CdSiO3 (space group P21/c), +2% uniaxial strain along [010], other dimensions held; HSEsol (remark: doubtful); direction-averaged hole mass mh (harmonic mean) 3.010 m0
orthorhombic CdGa₃ (space group Cmmm, orthorhombic), +1% uniaxial strain parallel to [010]; DFT-r2SCAN (remark: doubtful); average Fermi velocity 12.14 10⁵ m/s; E(ε) − E(0) 0.349 meV/atom
monoclinic AlPRb (space group C2/m, monoclinic), -0.8% uniaxial strain parallel to [010]; DFT-HSE06; calculated electronic band gap 1.26 eV
rhombohedral BiFe₂O₆Sc (space group R3, rhombohedral), (0001)-layered antiferromagnetic order; rVV10+U; total magnetic moment per atom 0.00 μB/atom